Calculated properties

According to r2SCAN+D3(BJ), a CsNaPH(11-20) slab (P3m1) (film thickness 20.3 Å) has an IP of 2.97 eV.
At the vdW-DF-cx level, a sheet of PdGeSe4 (P2/m) (2 layers) shows an IP of 5.66 eV.
According to HSE06, a 2D form of MnSnSe4 (P2/m) (layer number N = 1) has an IP of 5.97 eV.
At the LDA level, a MgNiO3(0001) slab (R-3) (film thickness 18.0 Å) (remark: doubtful: the cell may not be fully relaxed) shows an IP of 7.30 eV.